First-principles data

1. tetragonal Zn₂GaPN₄ in I4̄: r²SCAN formation energy per atom -0.6 eV per atom